Calculated properties

| crystal | space group | system | functional | result |
|---|---|---|---|---|
| PdAl | R-3 | (52-70) surface | RPBE | energy of hydrogen adsorption with the revised Perdew–Burke–Ernzerhof (RPBE) functional -0.10 eV; ΔE_CO* (RPBE) -0.62 eV; RPBE adsorption energy difference ΔE_H − ΔE_CO 0.52 eV |
| charge-neutral VV centre with a single back-site tin in 3C-SiC under an applied strain of (−2, +0.2, −2)% | - | - | PBE spin-spin tensor | axial zero-field splitting 1550 MHz; transverse zero-field splitting E 32.1 MHz |
| rhombohedral Ti3As2S6 | R-3m | - | r2SCAN+rVV10 | magnetic moment per atom 0.00 μB/atom |
| Si: the Si(001) surface with 1 Br, 1 Cl, 1 Si and 1 H added, structure d3ad27 | - | - | DFT (r2SCAN) | total energy change from the initial state -0.86 eV |
| monoclinic YSbI | C2/m | - | r2SCAN+rVV10 | computed VBM–CBM gap 0.00 eV |
| rhombohedral SrCd2Br6 (strontium cadmium bromide) | R-3 | - | r2SCAN, averaged at 300 K | ⟨m_h*⟩ 3.15 m_e |
| monoclinic CsTlF2 (cesium thallium fluoride) | P2_1/m | - | DFT (r2SCAN) | computed direct gap E_g^dir 4.32 eV |
| orthorhombic dihydroxyaluminum sodium carbonate (NaAl(CO3)(OH)2) | Imma | - | DFT (r2SCAN) | magnetic moment per atom 0.00 μB/atom |